Computed values

Mg2ZrRh4Ge in P4/mmm
functional: MACE-MPA-0 (machine-learned potential)
bulk modulus B0: 163 GPa

hexagonal Au₅Sr in P6/mmm
functional: PET-OMat-S (machine-learned potential)
bulk modulus B0: 87 GPa